{"compound": "B2 potassium fluoride", "system": "S_{F}, 1 in 16", "method": "HLE17", "M_tot per cell [Bohr magnetons]": 1, "maximum site-projected spin moment [Bohr magnetons]": 0.558}
{"compound": "TiSn2PtSe8", "space_group": "P3m1", "system": "In substituting for Sn (site 1 of 2), 1 in 6", "method": "r2SCAN meta-GGA", "remark": "doubtful", "M_tot per cell [Bohr magnetons]": 0.093, "maximum site-projected spin moment [Bohr magnetons]": 0.036}
{"compound": "Ag2CdSiS4", "space_group": "#31", "system": "Cu_{Cd}, 1 in 4", "method": "DSH", "remark": "doubtful", "M_tot per cell [Bohr magnetons]": 0.000, "maximum site-projected spin moment [Bohr magnetons]": 0.025}
{"compound": "Rb2CoI4", "space_group": "P21/m", "system": "neutral I vacancy (site 1 of 3), 28-atom cell", "method": "rSCAN", "M_tot per cell [Bohr magnetons]": 11, "maximum site-projected spin moment [Bohr magnetons]": 2.451}